First-principles data

Calculations on La4N2Se3 (C2/c, monoclinic) with DFT (r2SCAN) yield a calculated direct gap Eg,dir of 1.972 eV.
Calculations on MgO4Zn3 (Cmmm, orthorhombic) (under uniaxial strain of -3.6% in the [100] direction, other dimensions fixed) with rigid-ion Morse (force field) yield a strain energy of 13.64 meV per atom and a stress along the uniaxial loading direction (positive for tension) of -13.88 GPa.
With LAK, we obtain for HfMn4Zn (F-43m, cubic) a density of electronic states g(E) within roughly 0.4 eV on either side of the Fermi level of 1.059 states/eV per atom.
Calculations on S3Se3Sn2Zr (P3m1, trigonal) with rVV10 yield an elastic constant C13 of 15.25 GPa, an elastic constant C33 of 36.15 GPa, an elastic constant C44 of 9.41 GPa and a polycrystalline Poisson's ratio ν (Hill average) of 0.264.
With r²SCAN+D3(BJ)-ATM, we obtain for Ag2F5Sc (Immm, orthorhombic) (cell parameters taken from Ag2AlF5) a lowest Γ-point phonon frequency excluding acoustic modes (imaginary reported as negative) of -176.6 cm⁻¹, an average high-frequency dielectric constant of 2.997 and a zero-frequency electronic refractive index (directional average) of 1.731.
Calculations on AlS6Sb2Sc (R3m, rhombohedral) with SCAN yield a hole effective mass (harmonic mean over directions) of 1.307 m0.
With MACE-MPA-0 (machine-learned potential), we obtain for InO3Sb (Pnma, orthorhombic) a formation energy of -1.52 eV atom⁻¹.
With WC, we obtain for O6PbSn2 (Cm, monoclinic) (remark: doubtful) a hole effective mass (harmonic mean over directions) of 1.909 m0.